Computed values

When an O atom (bonded to C, and to Hf of the surface) of intact adsorbed acetic acid on hydroxylated m-HfO$_2$(001) at a bridging OH coverage of 7.6 nm⁻² (surface coverage 0.95 nm⁻²) is calculated with r²SCAN ΔSCF on r²SCAN+rVV10 geometries (remark: not checked against measurements; at best metastable, as a reacted form is lower), the O 1s binding energy shift relative to O bonded to C in gas-phase AcOH is -0.33 eV, the ΔBE_initial(O 1s) vs. O bonded to C in AcOH(g) is 1.29 eV and the screening contribution to the O 1s binding energy shift with respect to O bound to C in gaseous AcOH is -1.62 eV.